When 2H-SiC (+1.5% biaxial strain in the (0001) plane) is calculated with PBE, the a-axis lattice constant is 3.136 angstrom and the cell length c is 5.072 angstrom. In experiments on unstrained SiC (2H (wurtzite), P63mc), a = 3.08, c = 5.05 Å. We ran PET-MAD-S 1.6 (machine-learned potential) on As1 Hg1 K4 P1 [R3m, rhombohedral] and found that its bulk modulus is 17 GPa. When O on the N site (site 8 of 8) in ordered Ge1.5Si1.5N4 [Pm, monoclinic] (6.25% O doping) is calculated with PBEsol, the a-axis lattice constant is 7.957 angstrom, the lattice parameter b is 3.003 angstrom, the cell length c is 7.887 angstrom, the mean distance between the dopant and its 3 nearest neighbours is 1.876 angstrom and the relative change in mean atomic volume is 1.158 %. When Sb on the Te site (next to 3 Cd and 1 Hg) in ordered Cd0.5Hg0.5Te [R3m, rhombohedral] (substituted fraction x = 1/14) is calculated with HSE06, the cell spin magnetic moment is 3 Bohr magnetons and the largest local magnetic moment (spin contribution) is 0.179 Bohr magnetons. When the As1 Ga2 In1 P2(010) surface [Imm2, orthorhombic] (film thickness 12.0 Å) is calculated with PBEsol, the average nearest-neighbour interatomic distance is 2.398 angstrom, the film thickness (nucleus to nucleus) is 10.67 angstrom and the min. internuclear distance is 2.352 angstrom. When a neutral vacancy on the Ta sublattice (14-fold site) in Ta3 V1 [P2/m, monoclinic] (32-atom supercell under -0.8% (001) biaxial strain ({211} of the parent cubic lattice)) is calculated with BLYP, the mean density of states in a window of roughly ±0.4 eV centred on EF is 1.332 states/eV per atom. We ran LDA on the (100) surface of CrCS [Pmn21] (5.8 Å film) (remark: doubtful: the cells may differ in a second way, such as a distortion that only some of them made, so their differences needn't come from the stated change) and found that its mean density of states in a window of roughly ±0.2 eV centred on EF is 0.383 states/eV per atom, its near-EF spin polarization is 31.83 % and its largest local magnetic moment (spin contribution) is 1.540 Bohr magnetons. We ran optB88-vdW on K substituting for Ba in BaH2 [Fm-3m] (1 in 16) (remark: doubtful: it includes the strain energy of another functional's geometry) and found that its substitution energy is 3.23 eV. When the Pb1 Sn1 Te2(11-20) surface [R-3m, rhombohedral] (film thickness 8.9 Å) is calculated with LDA, the theoretical Eg is 0.53 eV. We ran MACE-MPA-0+D3(BJ) (machine-learned potential) on a neutral Si interstitial in O7 Sc1 Si2 Y1 [C2, monoclinic] (33-atom simulation cell, with respect to the elemental phases) and found that its defect formation energy is 4.80 eV. When La1 O6 Sc2 Y1 [Cm, monoclinic] is calculated with LDA, the a-axis lattice constant is 13.21 angstrom, the lattice parameter b is 3.424 angstrom, the cell length c is 6.328 angstrom, the theoretical density is 5.431 g/cc, the average nearest-neighbour interatomic distance is 2.081 angstrom and the conventional unit-cell parameter β is 117.9 deg. When a neutral Pt vacancy in half-Heusler ScPtSb [F-43m] (24-atom cell) is calculated with r²SCAN, the theoretical width of the largest electronic gap close to EF is 0.323 eV and the theoretical HOMO-LUMO gap is 0.323 eV. When rock-salt SnAs [Fm-3m, cubic] is calculated with PBEsol, the mean density of states in a window of roughly ±0.2 eV centred on EF is 0.310 states/eV per atom and the mean magnitude of the group velocity on the Fermi surface is 15.17 10⁵ m/s. We ran PBEsol on the (10-10) surface of FePd [R-3m] (3.9 Å film) and found that its mean density of states in a window of roughly ±0.2 eV centred on EF is 0.889 states/eV per atom, its near-EF spin polarization is -63.13 % and its largest local magnetic moment (spin contribution) is 3.173 Bohr magnetons. When a neutral vacancy on the Sb sublattice (site 2 of 2) in ordered AlP0.25As0.25Sb0.5 [P1, triclinic] (cell size N_atoms = 32) is calculated with WC (remark: doubtful), the cell spin magnetic moment is 0.210 Bohr magnetons and the largest local magnetic moment (spin contribution) is 0.052 Bohr magnetons. When a neutral As-on-Al antisite in GaAl2As3 [C2/m] (30-atom cell) is calculated with PBE, the mean density of states in a window of roughly ±0.4 eV centred on EF is 0.425 states/eV per atom. We ran r²SCAN on the ε-TiO(10-11) surface (film thickness 4.7 Å) and found that its mean density of states in a window of roughly ±0.2 eV centred on EF is 0.601 states/eV per atom. We ran rSCAN on Cd3ZnSe4 [Cm] and found that its theoretical Eg is 1.18 eV. When Ga1 In1 N3 Sc1 [Cm, monoclinic] is calculated with PBEsol, the theoretical density is 5.504 g/cc, the average nearest-neighbour interatomic distance is 2.015 angstrom, the a-axis lattice constant is 17.72 angstrom, the lattice parameter b is 3.400 angstrom, the cell length c is 5.437 angstrom and the conventional unit-cell parameter β is 90.19 deg. When a neutral Li-on-Rh antisite (14-fold site) in Li2ZrRh4Bi [R-3m] (32-atom cell) is calculated with r2SCAN+rVV10, the mean density of states in a window of roughly ±0.4 eV centred on EF is 0.349 states/eV per atom. We ran MACE-MPA-0 (machine-learned potential) on Ge3 Ni2 Pd1 Pt1 Si1 [Pm, monoclinic] and found that its arithmetic mean of the Voigt and Reuss shear moduli is 47.99 GPa, its modulus of elasticity (Hill average) is 128.1 GPa, its frequency of the highest optical mode at Γ in the computed cell is 310.8 cm^-1 and its ΔE_mix vs. Pm PtPdNi2Ge4 and Pm PtPdNi2Si4 is 9.919 meV atom⁻¹. When In1 Nb2 S4 Sc1 Se4 [Cm, monoclinic] is calculated with r2SCAN+rVV10, the mean density of states in a window of roughly ±0.4 eV centred on EF is 0.174 states/eV per atom. When the N3 Ti1 V1 Zr1(11-20) surface [P3m1, trigonal] (film thickness 7.6 Å) is calculated with r²SCAN, the mean density of states in a window of roughly ±0.2 eV centred on EF is 0.516 states/eV per atom. We ran PBEsol on the MnP-type PdGe(010) surface [Pnma, orthorhombic] (film thickness 3.6 Å) and found that its workfunction is 4.80 eV.